compound  symmetry  case  experiment  theory  remark  result
tetragonal AlNbO4  #109  -  -  DFT (r2SCAN)  -  ρ 4.934 g/cm³; average nearest-neighbor distance ⟨d_NN⟩ 1.895 Å; a 6.467 Å; length of lattice vector c 5.918 Å; average distance from the Al site to its 6 nearest neighbors 1.926 Å
monoclinic HfTi2O6  #8  -  -  MACE-MPA-0 (machine-learned potential)  without LO-TO splitting  ω_max(Γ) 743 1/cm
monoclinic Ga3AlPN3  #6  -  -  LAK  -  calculated band-gap energy 0.4 eV
tetragonal AlAs  #129  -  AlAs (zincblende, F-43m): smallest direct gap 3.03 eV (300 K, excitonic gap, photoluminescence)  hybrid DFT (HSE06)  -  calculated smallest valence-to-conduction band gap at the same k-point 0.716 eV
tetragonal CaPdGa6  #123  -  -  DFT (PBEsol)  without LO-TO splitting  ω_max(Γ) 256 1/cm
NaBa2SbO  P4/mmm  -  -  ωB97X  -  cell volume per atom 29 Å³/atom
monoclinic In2Al2SbAs3  #8  -  -  vdW-DF-cx  doubtful: the gap is so narrow that the bands may be inverted  m_h* (harmonic average over directions) 0.082 mₑ
rhombohedral MgZnO2  #160  at a pressure of 10 GPa  -  rigid-ion Morse (force field)  -  cell volume per atom 11 Å³/atom
tetragonal Si3C2Ge  #119  +3% biaxial strain parallel to (100)  -  DFT (r2SCAN)  doubtful  strain energy 20.56 meV per atom
orthorhombic CaMg2PdPt  #63  -  -  DFT (PBEsol)  -  longitudinal sound velocity v_l (polycrystalline) 4.058 km/s; shear sound speed (polycrystalline) 1.956 km/s; Debye temperature (elastic) 240.0 K
orthorhombic Li2GeSe3  #44  -  -  hybrid DFT (HSE06)  -  cell volume per atom 24 Å³/atom
β-BeO  -  -  BeO (bromellite, P63mc): highest zone-centre phonon 1097 cm⁻¹ (Raman)  DFT (r2SCAN)  without LO-TO splitting  ω_max(Γ) 996 1/cm
cubic Ni2AuAg  #225  -  -  DFT (LDA)  -  enthalpy of formation 0.2 eV per atom
trigonal YScAlN3  #156  uniaxial strain ε = +0.8% along [1-100]  -  DFT (r2SCAN)  -  strain energy 0.561 meV per atom; axial stress under uniaxial loading (tensile positive) 2.103 GPa
trigonal NaLaSe2  #164  -  -  DFT (r2SCAN)  -  m_h* (harmonic average over directions) 0.652 mₑ
rhombohedral SbRuO3  #161  -  -  SOGGA11  -  average DOS within approximately ±0.4 eV of the Fermi level 0.419 states/eV per atom; G_VRH 62.66 GPa; Hill-averaged Young's modulus 167.2 GPa; C11 282.5 GPa; C12 205.7 GPa; C13 96.23 GPa
NbRhBi  F-43m  -  -  PET-OMat-S (machine-learned potential)  -  cell volume per atom 22 Å³/atom
cubic Zn3PtSn8  #221  -  -  DFT (r2SCAN)  -  lowest q = 0 optical phonon frequency ν_opt (minus sign if imaginary) 55.33 1/cm
CrB-type NbB  #63  -  -  HSEsol  -  lowest q = 0 optical phonon frequency ν_opt (minus sign if imaginary) 229.0 1/cm
tetragonal Zn4SnS5  #139  -  -  DFT (r2SCAN)  -  enthalpy of formation -0.6 eV per atom
rhombohedral Hf2IrCo3  #166  -  -  DFT (PBEsol)  doubtful: it relaxed to a cell whose proportions differ from the given one's by over 8%  C13 154.3 GPa; C33 383.8 GPa; C44 110.7 GPa; maximum site-projected spin moment 0.124 μ_B; VRH Poisson's ratio 0.292; longitudinal sound velocity v_l (polycrystalline) 5.125 km/s
rhombohedral AgNaSn2Cl6  #146  -  -  hybrid DFT (HSE06)  -  lowest q = 0 optical phonon frequency ν_opt (minus sign if imaginary) 37.25 1/cm
AgLa  Pm-3m  on the lattice of MgLa  -  WC  -  average DOS within approximately ±0.2 eV of the Fermi level 1.108 states/eV per atom; avg. Fermi velocity v_F 4.227 10⁵ m/s
Ca2YSe3  C2/m  -  -  hybrid DFT (HSE06)  -  calculated band-gap energy 0.0 eV